First-principles data

r²SCAN run on CdMg₃Se₄ [No. 215] finished: electron-phonon coupling λ with 0.1 holes per atom in r2SCAN = 0.54, logarithmic mean energy of the phonons that couple with 0.1 holes per atom in r2SCAN = 5.6 meV, superconducting temperature by anisotropic theory with 0.1 holes per atom in r2SCAN = 0.8 K, superconducting temperature with 0.1 holes per atom in r2SCAN = 0.8 K
r²SCAN run on Ga₂GeS [No. 122] finished: electron-phonon coupling λ with 0.1 holes per atom in r2SCAN = 1.41, logarithmic mean energy of the phonons that couple with 0.1 holes per atom in r2SCAN = 12.6 meV, superconducting temperature by anisotropic theory with 0.1 holes per atom in r2SCAN = 16.8 K, superconducting temperature with 0.1 holes per atom in r2SCAN = 17.1 K